Simulation summary

crystal & symmetry & system & theory & remark & substitutional energy [eV] \\
\hline
TiMo2Al8 & Cm & Mg substituting for Ti, 1 in 5 & r2SCAN+SOC & doubtful: it includes the strain energy of another functional's geometry & 1.63 \\
hexagonal La₂PtAs₂ & P6₃/mmc & Sn substituting for As (Sn_As) (6-fold site), 1 out of 12 & r2SCAN meta-GGA & - & 2.48 \\
YTaGe & P4/nmm & Ga substituting for Ge, 1 in 8 & HSE06 hybrid DFT & - & 0.78 \\
tetragonal Sn₂TiO₄ & P4₂/mbc & As substituting for Ti (As_Ti), 1 out of 4 & LAK & doubtful: it includes the strain energy of another functional's geometry & 7.44 \\
Cu3SbSe4 & I-42m & As substituting for Sb, 1 in 4 & HSE06 hybrid DFT & doubtful: it includes the strain energy of another functional's geometry & 0.42 \\
orthorhombic LiAlSi₂O₆ & C222 & Hg substituting for Al (Hg_Al), 1 out of 4 & HSE06 hybrid DFT & - & 10.18 \\
orthorhombic Au₆Cu₅ & Immm & Zn substituting for Au (Zn_Au) (next to 5 Au and 6 Cu), 1 out of 18 & HSE06 hybrid DFT & - & -0.21 \\
tetragonal Ga₈PAs₇ & I4̄2m & Be substituting for Ga (Be_Ga) (next to 3 As and 1 P), 1 out of 16 & r2SCAN meta-GGA & - & 0.82 \\
Fe2PtNiN & P4/mmm & Ru substituting for Fe, 1 in 12 & r2SCAN meta-GGA & - & 1.21 \\
monoclinic AuSn₂ & C2/c & Al substituting for Sn (Al_Sn), 1 out of 16 & TM & doubtful: it includes the strain energy of another functional's geometry & 0.38 \\
cubic SrCu₄Sn & F4̄3m & Fe substituting for Cu (Fe_Cu), 1 out of 16 & SCAN+rVV10 & doubtful: it includes the strain energy of another functional's geometry & 0.85 \\
LaPbO2Cl & P21/m & Zr substituting for La, 1 in 6 & DFT (PBEsol) & - & 2.00 \\
trigonal CaAu₂AgZn₂ & P3̄m1 & Hg substituting for Zn (Hg_Zn), 1 out of 12 & SevenNet-0 (machine-learned potential) & - & 0.45 \\
hexagonal zirconium(II) oxide & P6̄2m & H substituting for O (H_O), 1 out of 18 & BEEF-vdW & doubtful: it includes the strain energy of another functional's geometry & 5.57 \\
tetragonal Zr₅AgIn₄ & P4/mmm & Hg substituting for In (Hg_In) (site 1 of 2), 1 out of 16 & DFT (PBEsol) & - & 0.10 \\
YFe2Ga2C & P4/mmm & Zr substituting for Y, 1 in 4 & r2SCAN meta-GGA & - & 0.56 \\
tetragonal Pd₆AgSb & P4/mmm & Cd substituting for Ag (Cd_Ag), 1 out of 4 & TM & doubtful: it includes the strain energy of another functional's geometry & -0.93 \\
orthorhombic Ta₂Zn₃Al₃ & Pmmm & In substituting for Zn (In_Zn) (next to 4 Al, 4 Ta and 4 Zn), 1 out of 12 & DFT (PBEsol) & - & 1.04 \\
tetragonal V₂CuAl & P4/mmm & Ni substituting for Cu (Ni_Cu), 1 out of 8 & DFT-LDA & doubtful: it includes the strain energy of another functional's geometry & -0.49 \\
rhombohedral perovskite potassium metaniobate & - & La substituting for K (La_K), 1 out of 7 & r2SCAN meta-GGA & - & -3.31 \\
Mo3ReS4Se4 & P3m1 & Te substituting for Se (site 3 of 4), 1 in 12 & optB88-vdW & doubtful: it includes the strain energy of another functional's geometry & 0.90 \\
MgIr4Zn2Ga & P4/mmm & Pb substituting for Ga, 1 in 4 & r2SCAN meta-GGA & - & 2.30 \\
orthorhombic Sr₂Pd₃AlSi₄ & C222 & Ag substituting for Pd (Ag_Pd) (5-fold site), 1 out of 9 & MACE-MPA-0 (machine-learned potential) & - & 1.38 \\
orthorhombic BaCa₂Au₂ & Cmc2₁ & Sr substituting for Ba (Sr_Ba), 1 out of 6 & PET-OMAD-S (machine-learned potential) & - & -0.05 \\
monoclinic Mg₂Zn₃Se₂Te₃ & Cm & Al substituting for Zn (Al_Zn) (site 1 of 3), 1 out of 9 & MACE-MPA-0 (machine-learned potential) & - & 0.41 \\
triclinic TaW₃S₃Se₅ & P1 & Re substituting for W (Re_W) (next to 1 S and 5 Se), 1 out of 6 & HSE06+D3(BJ) & doubtful: it includes the strain energy of another functional's geometry & 0.61 \\
orthorhombic La₂ZrO₅ & Cmcm & Y substituting for La (Y_La), 1 out of 8 & DFT (PBEsol) & - & -0.33 \\
cubic KNaTa₂O₆ & Fm3̄m & Sr substituting for K (Sr_K), 1 out of 4 & SevenNet-l3i5 (machine-learned potential) & - & -2.03 \\
cubic SrPdP & P2₁3 & In substituting for Pd (In_Pd), 1 out of 8 & r2SCAN+rVV10 & - & 1.67 \\
triclinic Cu₂C₃S₃ & P1̄ & Al substituting for C (Al_C) (site 1 of 3), 1 out of 12 & PET-OMAD-S (machine-learned potential) & - & 0.24 \\
tetragonal Rb₂TaSCl₅ & I4mm & Sb substituting for S (Sb_S), 1 out of 4 & MACE-MPA-0 (machine-learned potential) & - & 3.19 \\
D03 Cu₃Al & - & Mn substituting for Al (Mn_Al), 1 out of 8 & DFT (PBEsol) & doubtful & 1.41 \\